## strontium chromium carbide SrCr$_2$C$_2$ (I4/mmm), biaxially strained by +0.5% in the (001) plane
vdW-DF-cx results
near-Fermi-level density of states (DOS, window half-width ≈ 0.2 eV): 0.890 states/eV per atom
spin polarization P close to the Fermi level: -2.30 %
largest single-site spin moment (m$_{max}$): 0.105 μB
energy difference ΔE with respect to the unstrained lattice: 0.213 meV per atom
average in-plane stress (tensile positive): 0.536 GPa

## SnPbHgO$_2$Cl$_2$ (Cm)
LDA results
mean atomic volume: 19.6 Å3/atom

## ordered CdGeP$_{0.5}$As$_{1.5}$ (C2)
PBEsol results
cell length a: 12.59 angstrom
lattice parameter b: 5.905 angstrom
lattice constant c: 5.861 angstrom
D$_{calc}$: 5.366 g/cm^3
mean nearest-neighbor separation: 2.431 angstrom
angle between the a and c axes of the conventional cell: 117.2 °

## intermetallic Ta$_5$Rh (P4/mmm)
PBEsol results
near-Fermi-level density of states (DOS, window half-width ≈ 0.2 eV): 0.793 states/eV per atom
G$_H$: 66.49 GPa
polycrystalline Young's modulus (Hill): 181.6 GPa
elastic constant C$_{11}$: 290.6 GPa
elastic constant C$_{12}$: 214.2 GPa
elastic constant C$_{13}$: 178.0 GPa

## intermetallic ZrAgZn (P$\bar{6}$m2)
r2SCAN-L results
avg. Fermi velocity v$_F$: 3.858 10⁵ m/s

## InAlBP$_3$ (Cm)
TASK results
theoretical smallest direct gap: 1.429 eV

## barium calcium zinc arsenide BaCaZnAs$_2$ (Cmc2$_1$)
HISS results
theoretical band gap: 1.31 eV

## Rh5Pb3 (Cmmm)
PET-OMat-S (machine-learned potential) results
bulk modulus: 137 GPa

## ordered Mg$_{0.5}$Zn$_{0.5}$Te (P$\bar{4}$m2), biaxially strained by -1.5% in the (001) plane
r2SCAN results
minimum optical phonon frequency ω$_{min}$ at the Γ point (imaginary modes negative): 43.34 cm^-1
ε$_∞$ (isotropic average): 6.241
n$_{avg}$ (long-wavelength limit, mean over directions): 2.498
Δn (n$_e$ − n$_o$): -0.026

## CdTiSeO$_6$ (P312)
LAK results
mean atomic volume: 11.9 Å3/atom

## ordered Sc$_{0.25}$Ga$_{0.25}$Al$_{0.5}$N (Cmmm)
TASK results
hole conductivity effective mass (directional harmonic mean): 0.601 m₀

## ScBS$_3$ (C2/m)
PBEsol results
formation energy: -1.06 eV/atom

## ReIr5 (Cmmm)
HSE06 results
Debye temperature Θ$_D$ from the average sound velocity: 459.2 K

## Ti3InN (Pm-3m), +4.5% uniaxial strain along [001], other dimensions held
r2SCAN results
remark: without LO-TO splitting
top zone-centre optical mode: 554 cm^-1

## ordered Cd$_{0.2}$Hg$_{0.6}$Zn$_{0.2}$Se (Imm2), under 2 GPa pressure
B3PW91 results
theoretical smallest direct gap: 0.834 eV

## CaCAs$_2$ (R$\bar{3}$m)
r2SCAN results
hole conductivity effective mass (directional harmonic mean): 0.237 m₀